Q: What does r²SCAN give for gamma-titanium monoaluminide (P4/mmm)?
A: The compression modulus is 122 GPa.
Experimentally, TiAl (γ, P4/mmm) has a bulk modulus of 111 GPa.

Task: estimate the GGA-PBE result for hafnium(IV) silicate (P-4m2).
Answer: enthalpy of formation -2.62 eV atom⁻¹
Experimentally, HfSiO4 (hafnon (zircon structure), I41/amd) has a formation enthalpy of -3.5422 eV/atom (298 K, drop solution calorimetry).

Q: What does r²SCAN give for SrCo2B2O6 (I-42m)?
A: The largest local magnetic moment (spin contribution) is 2.660 μB.

Q: What does GFN1-xTB (tight binding) give for h-boron nitride (P63/mmc) (uniaxial strain ∥ [1-100]: +0.8%)?
A: The E(ε) − E(0) is 1.399 meV atom⁻¹ and the applied uniaxial stress (σ > 0 for tension) is 6.115 GPa.